Q: What does DFT (r2SCAN) give for ScZr2TiBi2 (space group I4mm)?
A: The Fermi-level density of states is 0.82 per eV per atom.

Q: What does DFT (r2SCAN) give for TaNb12Au3 (space group Pmmm)?
A: The Fermi-level density of states is 1.06 per eV per atom.

Task: estimate the DFT (r2SCAN) result for TaNi6Zn5 (space group Cmmm).
Answer: Fermi-level density of states 0.39 per eV per atom

Task: estimate the DFT (r2SCAN) result for Sr2Pd6GaP (space group R-3m).
Answer: Fermi-level density of states 0.074 per eV per atom

Q: What does DFT (r2SCAN) give for YSc2Se4 (space group Cmcm)?
A: The Fermi-level density of states is 0.47 per eV per atom.

Q: What does DFT (r2SCAN) give for W2N3 (space group Cm)?
A: The Fermi-level density of states is 0.024 per eV per atom.

Task: estimate the DFT (r2SCAN) result for Nb5Sn2Ge (space group I4/mcm).
Answer: Fermi-level density of states 0.55 per eV per atom

Q: What does r2SCAN+rVV10 give for Sr2Bi3 (space group Pnna)?
A: The Fermi-level density of states is 0.26 per eV per atom.

Task: estimate the DFT (r2SCAN) result for LaYPd4Si4 (space group P4/mmm).
Answer: Fermi-level density of states 0.46 per eV per atom

Task: estimate the DFT (r2SCAN) result for Mg2Pd3Au2 (space group C2/m).
Answer: Fermi-level density of states 0.35 per eV per atom

Q: What does DFT (r2SCAN) give for Sc2VInN (space group P4/mmm)?
A: The Fermi-level density of states is 0.37 per eV per atom.

Q: What does DFT (r2SCAN) give for Sc3ZrAu4 (space group R-3m)?
A: The Fermi-level density of states is 0.87 per eV per atom.

Task: estimate the DFT (r2SCAN) result for Pd5Ag4Au (space group P4/mmm).
Answer: Fermi-level density of states 0.39 per eV per atom

Task: estimate the r2SCAN+rVV10 result for La3Y5Se8 (space group R-3m).
Answer: Fermi-level density of states 0.50 per eV per atom

Q: What does DFT (r2SCAN) give for YCuC (space group C2/m)?
A: The Fermi-level density of states is 0.40 per eV per atom.

Q: What does DFT (r2SCAN) give for Co4NiIr4 (space group I4/mmm)?
A: The Fermi-level density of states is 0.99 per eV per atom.

Q: What does DFT (r2SCAN) give for Mo3NiPtN (space group P2_13)?
A: The Fermi-level density of states is 0.28 per eV per atom.

Task: estimate the r2SCAN+rVV10 result for CaSb2P (space group P4mm).
Answer: Fermi-level density of states 0.34 per eV per atom

Q: What does DFT (r2SCAN) give for La3Ag5Zn6 (space group Immm)?
A: The Fermi-level density of states is 0.49 per eV per atom.

Task: estimate the DFT (r2SCAN) result for Sc6Pt5Ge (space group P2/m).
Answer: Fermi-level density of states 0.49 per eV per atom

Task: estimate the DFT (r2SCAN) result for Co3NiB4 (space group Pm).
Answer: Fermi-level density of states 0.37 per eV per atom

Task: estimate the DFT (r2SCAN) result for Zr3Pd4Ge4 (space group Immm).
Answer: Fermi-level density of states 0.22 per eV per atom

Q: What does DFT (r2SCAN) give for La8CoNi2Rh (space group P2/m)?
A: The Fermi-level density of states is 0.78 per eV per atom.

Q: What does DFT (r2SCAN) give for PtTlH4 (space group C2/c)?
A: The Fermi-level density of states is 0.043 per eV per atom.